Simulation summary

trigonal Nb₄CoPtAl₆ [P-3m1, trigonal]
functional: PBEsol
density of states within about 0.4 eV of the Fermi level: 0.560 states/eV per atom
energy of mixing from Nb2CoAl3 and Nb2PtAl3 in the P63/mmc structure: -1.584 meV/atom

monoclinic ScSbS₂ [C2/c, monoclinic]
functional: PET-OMAD-S (machine-learned potential)
formation energy: -1.20 eV/atom

SrPdGa2 [R-3m], (11-20) surface, 6.5 Å film
functional: LDA
density of states within about 0.2 eV of the Fermi level: 0.829 states/eV per atom

tetragonal TiAuAl₂ [P4/mmm, tetragonal]
functional: EAM (force field)
remark: doubtful: it relaxed to a cell whose proportions differ from the given one's by over 8%
elastic constant C44: 22.74 GPa
Poisson's ratio (Hill average): 0.381

Nb2VC2 [P4/mbm]
functional: LAK
volume: 11.4 Å³/atom

6H-BaFeO3 [P63/mmc], neutral O vacancy (site 2 of 2), 30-atom cell
functional: r²SCAN
mean outward shift of the defect site's first shell of neighbours: 0.219 Å
largest shift of a host atom: 0.236 Å

cubic K₂LaO₆At [Fm-3m, cubic]
functional: LAK
remark: doubtful
hole mass (harmonic mean over directions): 2.255 m_e

orthorhombic Bi₂O₂S (bismuth oxysulfide) [Pnnm, orthorhombic], (100) face, 7.6 Å slab
functional: PBEsol
surface energy: 0.56 J/m2